underdense amorphous InGaZnO4 of density 4.75 g/cm³, O atom (bonded to 1 In, 1 Ga and 2 Zn; 3.19 Å from the defect) at two interstitial H from a split H2 (charge 0; as one H on metal and a hydroxyl; the metals nearest to either H are In at 1.7 Å, Zn at 2.4 Å, Zn at 2.4 Å, In at 2.8 Å and Zn at 3.4 Å); r²SCAN (remark: not checked against measurements; a learned potential made the glass; the structure isn't a minimum in HSE06; with the core hole its sign may differ); initial-state O 1s binding-energy shift (relative to its element's mean in the defect-free film): 0.30 eV; initial-state O 1s binding-energy shift (relative to the same atom without the defect): 0.18 eV
amorphous InGaO_x (In/Ga = 1/2), O atom (bonded to 3 Ga; to 1 In and 3 Ga without the defect; 2.49 Å from the defect) at an O vacancy (charge +2; the missing O was bonded to 1 In and 2 Ga; nearest metals Ga at 2.0 Å, Ga at 2.3 Å, In at 2.5 Å, Ga at 2.9 Å and Ga at 3.1 Å); r²SCAN (remark: not checked against measurements; a learned potential made the glass; without the cell's charged background, about 0.2 eV higher per unit of positive charge; with the core hole its sign may differ); initial-state O 1s binding-energy shift (relative to its element's mean in the defect-free film): 1.04 eV; initial-state O 1s binding-energy shift (relative to the same atom without the defect): 0.39 eV
amorphous Ga-Zn oxide (Ga:Zn = 2:1), O atom (neighbours Ga at 1.86 Å (which has 4 O), Ga at 2.03 Å (4 O), Zn at 2.03 Å (5 O), Zn at 2.07 Å (5 O); 3.77 Å from the defect) at an O vacancy with one H 3.6 Å away (charge -1; as H on metal; the missing O was bonded to 2 Ga and 1 Zn; the metals nearest to the vacant site are Ga at 1.5 Å, Ga at 1.6 Å, Zn at 2.1 Å, Ga at 3.2 Å and Ga at 3.2 Å); r²SCAN (remark: not checked against measurements; a learned potential made the glass; metals trap two of the electrons; includes a lasting rearrangement of the glass; without the cell's charged background, about 0.2 eV higher per unit of positive charge; with the core hole its sign may differ); initial-state O 1s binding-energy shift (relative to its element's mean in the defect-free film): -0.25 eV; initial-state O 1s binding-energy shift (relative to the same atom without the defect): 0.58 eV
amorphous In-Ga-Zn oxide (In:Ga:Zn = 2:3:1), O atom (bonded to 1 In and 2 Ga; 3.95 Å from the defect) at interstitial H (charge -1; as H on metal; nearest metals In at 1.8 Å, Zn at 1.9 Å, Ga at 2.3 Å, In at 2.6 Å and In at 3.5 Å); r²SCAN (remark: not checked against measurements; a learned potential made the glass; usually not the lowest form at this charge; includes a lasting rearrangement of the glass; without the cell's charged background, about 0.2 eV higher per unit of positive charge; with the core hole its sign may differ); initial-state O 1s binding-energy shift (relative to its element's mean in the defect-free film): 0.11 eV; initial-state O 1s binding-energy shift (relative to the same atom without the defect): 0.33 eV
amorphous InGaZnO_x (In/Ga/Zn molar ratio 3/2/1), O atom (bonded to 1 In, 2 Ga and 1 Zn; 2.45 Å from the defect) at interstitial H (charge -1; as H on metal; nearest metals Ga at 1.7 Å, In at 2.1 Å, In at 2.1 Å, In at 2.9 Å and Ga at 3.2 Å); r²SCAN (remark: not checked against measurements; a learned potential made the glass; usually not the lowest form at this charge; without the cell's charged background, about 0.2 eV higher per unit of positive charge; with the core hole its sign may differ); initial-state O 1s binding-energy shift (relative to its element's mean in the defect-free film): 0.21 eV; initial-state O 1s binding-energy shift (relative to the same atom without the defect): -0.11 eV
amorphous InGaO_x (In/Ga = 1/5), O atom (bonded to 2 In and 2 Ga; 3.21 Å from the defect) at an O vacancy (charge 0; the missing O was bonded to 1 In and 2 Ga; nearest metals Ga at 1.5 Å, In at 1.8 Å, Ga at 2.3 Å, Ga at 3.2 Å and Ga at 3.4 Å); r²SCAN (remark: not checked against measurements; a learned potential made the glass; with the core hole its sign may differ); initial-state O 1s binding-energy shift (relative to its element's mean in the defect-free film): 0.18 eV; initial-state O 1s binding-energy shift (relative to the same atom without the defect): -0.25 eV
amorphous InGaZnO_x (In/Ga/Zn molar ratio 1/3/6), O atom (bonded to 2 Ga and 1 Zn; 2.87 Å from the defect) at an O vacancy holding one H (charge +1; as H on metal; the missing O was bonded to 2 Ga and 2 Zn; nearest metals Zn at 1.8 Å, Ga at 1.9 Å, Ga at 2.4 Å, Zn at 2.4 Å and Ga at 3.5 Å); r²SCAN (remark: not checked against measurements; a learned potential made the glass; without the cell's charged background, about 0.2 eV higher per unit of positive charge; with the core hole its sign may differ); initial-state O 1s binding-energy shift (relative to its element's mean in the defect-free film): 0.59 eV; initial-state O 1s binding-energy shift (relative to the same atom without the defect): 0.09 eV
amorphous In-Ga-Zn oxide (In:Ga:Zn = 2:1:3), O atom (bonded to 3 In, 1 Ga and 1 Zn; to 2 In and 1 Ga without the defect; 3.88 Å from the defect) at an O vacancy (charge +2; the missing O was bonded to 3 In and 1 Zn; nearest metals In at 2.1 Å, In at 2.4 Å, In at 2.7 Å, Zn at 2.8 Å and Zn at 3.4 Å); r²SCAN (remark: not checked against measurements; a learned potential made the glass; includes a lasting rearrangement of the glass; without the cell's charged background, about 0.2 eV higher per unit of positive charge; with the core hole its sign may differ); initial-state O 1s binding-energy shift (relative to its element's mean in the defect-free film): -0.47 eV; initial-state O 1s binding-energy shift (relative to the same atom without the defect): 0.27 eV
amorphous InZnO_x (In/Zn = 1/5), O atom (bonded to 1 In and 3 Zn; 3.80 Å from the defect) at an O vacancy (charge 0; the missing O was bonded to 2 In and 2 Zn; nearest metals In at 1.7 Å, Zn at 1.9 Å, Zn at 2.1 Å, In at 2.9 Å and Zn at 3.2 Å); r²SCAN (remark: not checked against measurements; a learned potential made the glass; it may ionize in a larger cell; with the core hole its sign may differ); initial-state O 1s binding-energy shift (relative to its element's mean in the defect-free film): -0.08 eV; initial-state O 1s binding-energy shift (relative to the same atom without the defect): -0.17 eV
amorphous InZnO_x (In/Zn = 2/1), O atom (bonded to 2 In and 1 Zn; 3.30 Å from the defect) at interstitial H (charge +1; as a hydroxyl; nearest metals Zn at 2.4 Å, In at 2.6 Å, In at 2.7 Å, In at 2.7 Å and Zn at 3.0 Å); r²SCAN (remark: not checked against measurements; a learned potential made the glass; includes a lasting rearrangement of the glass; without the cell's charged background, about 0.2 eV higher per unit of positive charge; with the core hole its sign may differ); initial-state O 1s binding-energy shift (relative to its element's mean in the defect-free film): -0.01 eV; initial-state O 1s binding-energy shift (relative to the same atom without the defect): 0.03 eV
amorphous InGaZnO_x (In/Ga/Zn molar ratio 5/1/3), O atom (neighbours In at 2.08 Å (which has 5 O), In at 2.09 Å (5 O), Zn at 2.13 Å (3 O), In at 2.45 Å (6 O); 3.12 Å from the defect) at an O vacancy holding two H (charge 0; as two H on metals; the missing O was bonded to 2 In and 2 Zn; nearest metals In at 2.1 Å, Zn at 2.3 Å, In at 2.4 Å, Zn at 2.6 Å and Zn at 3.7 Å); r²SCAN (remark: not checked against measurements; a learned potential made the glass; with the core hole its sign may differ); initial-state O 1s binding-energy shift (relative to its element's mean in the defect-free film): 0.32 eV; initial-state O 1s binding-energy shift (relative to the same atom without the defect): 0.55 eV
amorphous InGaO_x (In/Ga = 2/1), O atom (bonded to 2 In and 2 Ga; 3.35 Å from the defect) at an O vacancy (charge +2; the missing O was bonded to 2 In and 1 Ga; nearest metals Ga at 2.6 Å, In at 2.6 Å, In at 2.8 Å, In at 3.2 Å and In at 3.4 Å); r²SCAN (remark: not checked against measurements; a learned potential made the glass; includes a lasting rearrangement of the glass; without the cell's charged background, about 0.2 eV higher per unit of positive charge; with the core hole its sign may differ); initial-state O 1s binding-energy shift (relative to its element's mean in the defect-free film): 0.82 eV; initial-state O 1s binding-energy shift (relative to the same atom without the defect): 0.36 eV
amorphous InGaZnO_x (In/Ga/Zn molar ratio 4/1/1), O atom (bonded to 3 In; 2.63 Å from the defect) at interstitial H (charge -1; as H on metal; nearest metals In at 1.9 Å, In at 2.0 Å, In at 2.7 Å, In at 2.9 Å and In at 3.5 Å); r²SCAN (remark: not checked against measurements; a learned potential made the glass; usually not the lowest form at this charge; without the cell's charged background, about 0.2 eV higher per unit of positive charge; with the core hole its sign may differ); initial-state O 1s binding-energy shift (relative to its element's mean in the defect-free film): -0.31 eV; initial-state O 1s binding-energy shift (relative to the same atom without the defect): 0.04 eV
amorphous GaZnO_x (Ga/Zn = 1/5), O atom (bonded to 2 Ga and 2 Zn; 3.18 Å from the defect) at an O vacancy (charge +2; the missing O was bonded to 1 Ga and 2 Zn; nearest metals Zn at 1.8 Å, Zn at 1.8 Å, Ga at 2.9 Å, Zn at 3.1 Å and Zn at 3.5 Å); r²SCAN (remark: not checked against measurements; a learned potential made the glass; without the cell's charged background, about 0.2 eV higher per unit of positive charge; with the core hole its sign may differ); initial-state O 1s binding-energy shift (relative to its element's mean in the defect-free film): 0.44 eV; initial-state O 1s binding-energy shift (relative to the same atom without the defect): -0.48 eV
amorphous GaZnO_x (Ga/Zn = 1/1), O atom (bonded to 1 Ga and 2 Zn; 3.52 Å from the defect) at interstitial H (charge +1; as a hydroxyl; nearest metals Ga at 2.4 Å, Zn at 2.6 Å, Ga at 3.2 Å, Zn at 3.4 Å and Zn at 3.6 Å); r²SCAN (remark: not checked against measurements; a learned potential made the glass; includes a lasting rearrangement of the glass; without the cell's charged background, about 0.2 eV higher per unit of positive charge; with the core hole its sign may differ); initial-state O 1s binding-energy shift (relative to its element's mean in the defect-free film): -0.21 eV; initial-state O 1s binding-energy shift (relative to the same atom without the defect): -0.15 eV
amorphous InGaO_x (In/Ga = 1/1), O atom (bonded to 3 Ga; 3.12 Å from the defect) at an O vacancy (charge 0; the missing O was bonded to 1 In and 2 Ga; nearest metals Ga at 1.5 Å, In at 1.6 Å, Ga at 2.6 Å, Ga at 3.3 Å and In at 3.4 Å); r²SCAN (remark: not checked against measurements; a learned potential made the glass; with the core hole its sign may differ); initial-state O 1s binding-energy shift (relative to its element's mean in the defect-free film): 0.05 eV; initial-state O 1s binding-energy shift (relative to the same atom without the defect): 0.03 eV
amorphous GaZnO_x (Ga/Zn = 5/1), O atom (bonded to 3 Ga; 2.64 Å from the defect) at an O vacancy with one H 2.4 Å away (charge -1; as H on metal; the missing O was bonded to 2 Ga and 1 Zn; the metals nearest to the vacant site are Ga at 1.5 Å, Zn at 1.7 Å, Ga at 2.1 Å, Ga at 2.6 Å and Ga at 2.9 Å); r²SCAN (remark: not checked against measurements; a learned potential made the glass; metals trap two of the electrons; without the cell's charged background, about 0.2 eV higher per unit of positive charge; with the core hole its sign may differ); initial-state O 1s binding-energy shift (relative to its element's mean in the defect-free film): -0.21 eV; initial-state O 1s binding-energy shift (relative to the same atom without the defect): -0.19 eV
amorphous InGaZnO_x (In/Ga/Zn molar ratio 1/1/2), O atom (bonded to 1 In and 2 Ga; 3.18 Å from the defect) at an O vacancy (charge 0; the missing O was bonded to 1 Ga and 2 Zn; nearest metals Zn at 1.6 Å, Ga at 1.6 Å, Zn at 2.1 Å, Zn at 3.3 Å and Ga at 3.3 Å); r²SCAN (remark: not checked against measurements; a learned potential made the glass; includes a lasting rearrangement of the glass; with the core hole its sign may differ); initial-state O 1s binding-energy shift (relative to its element's mean in the defect-free film): 0.32 eV; initial-state O 1s binding-energy shift (relative to the same atom without the defect): -0.19 eV
amorphous InGaZnO_x (In/Ga/Zn molar ratio 3/1/1), O atom (bonded to 4 In; 3.20 Å from the defect) at an O vacancy holding one H (charge +1; as H on metal; the missing O was bonded to 2 In and 1 Ga; nearest metals Ga at 1.8 Å, In at 2.1 Å, In at 2.6 Å, In at 3.2 Å and In at 3.7 Å); r²SCAN (remark: not checked against measurements; a learned potential made the glass; without the cell's charged background, about 0.2 eV higher per unit of positive charge; with the core hole its sign may differ); initial-state O 1s binding-energy shift (relative to its element's mean in the defect-free film): 0.93 eV; initial-state O 1s binding-energy shift (relative to the same atom without the defect): 0.23 eV
amorphous InZnO_x (In/Zn = 1/3), O atom (bonded to 1 In and 3 Zn; 2.77 Å from the defect) at an O vacancy with one H 3.9 Å away (charge -1; as H on metal; the missing O was bonded to 1 In and 3 Zn; the metals nearest to the vacant site are Zn at 1.5 Å, Zn at 1.7 Å, Zn at 1.8 Å, Zn at 2.6 Å and Zn at 2.9 Å); r²SCAN (remark: not checked against measurements; a learned potential made the glass; metals trap two of the electrons, and in HSE06 such forms are almost never as stable as charge +1; without the cell's charged background, about 0.2 eV higher per unit of positive charge; with the core hole its sign may differ); initial-state O 1s binding-energy shift (relative to its element's mean in the defect-free film): -0.05 eV; initial-state O 1s binding-energy shift (relative to the same atom without the defect): -0.07 eV
amorphous InZnO_x (In/Zn = 5/1), O atom (bonded to 4 In; 3.05 Å from the defect) at interstitial H (charge +1; as a hydroxyl; nearest metals In at 2.7 Å, Zn at 2.7 Å, In at 2.8 Å, In at 2.9 Å and In at 3.2 Å); r²SCAN (remark: not checked against measurements; a learned potential made the glass; includes a lasting rearrangement of the glass; without the cell's charged background, about 0.2 eV higher per unit of positive charge; with the core hole its sign may differ); initial-state O 1s binding-energy shift (relative to its element's mean in the defect-free film): -0.29 eV; initial-state O 1s binding-energy shift (relative to the same atom without the defect): 0.10 eV
amorphous InZnO_x (In/Zn = 1/1), O atom (bonded to 1 In and 2 Zn; 3.40 Å from the defect) at an O vacancy with one H 4.2 Å away (charge +1; as H on metal; the missing O was bonded to 3 In and 1 Zn; the metals nearest to the vacant site are In at 2.0 Å, In at 2.3 Å, In at 2.5 Å, Zn at 2.6 Å and Zn at 2.6 Å); r²SCAN (remark: not checked against measurements; a learned potential made the glass; without the cell's charged background, about 0.2 eV higher per unit of positive charge; with the core hole its sign may differ); initial-state O 1s binding-energy shift (relative to its element's mean in the defect-free film): -0.39 eV; initial-state O 1s binding-energy shift (relative to the same atom without the defect): -0.03 eV
amorphous InZnO_x (In/Zn = 1/2), O atom (bonded to 4 Zn; 2.64 Å from the defect) at an O vacancy with one H 2.5 Å away (charge -1; as H on metal; the missing O was bonded to 1 In and 3 Zn; the metals nearest to the vacant site are In at 1.6 Å, Zn at 1.8 Å, Zn at 1.8 Å, Zn at 2.1 Å and In at 3.4 Å); r²SCAN (remark: not checked against measurements; a learned potential made the glass; it may ionize in a larger cell; metals trap two of the electrons, and in HSE06 such forms are almost never as stable as charge +1; without the cell's charged background, about 0.2 eV higher per unit of positive charge; with the core hole its sign may differ); initial-state O 1s binding-energy shift (relative to its element's mean in the defect-free film): 0.19 eV; initial-state O 1s binding-energy shift (relative to the same atom without the defect): -0.29 eV
amorphous form of Ga2O3, O atom (bonded to 3 Ga; 3.62 Å from the defect) at an O vacancy with one H 2.4 Å away (charge -1; as H on metal; the missing O was bonded to 4 Ga; the metals nearest to the vacant site are Ga at 1.2 Å, Ga at 1.5 Å, Ga at 3.2 Å, Ga at 3.4 Å and Ga at 3.4 Å); r²SCAN (remark: not checked against measurements; a learned potential made the glass; metals trap two of the electrons; without the cell's charged background, about 0.2 eV higher per unit of positive charge; with the core hole its sign may differ); initial-state O 1s binding-energy shift (relative to its element's mean in the defect-free film): 0.17 eV; initial-state O 1s binding-energy shift (relative to the same atom without the defect): -0.13 eV